Al2 O1 Ti3 [P4_132] by r2SCAN+rVV10 → mean atomic volume 13.5 A^3/atom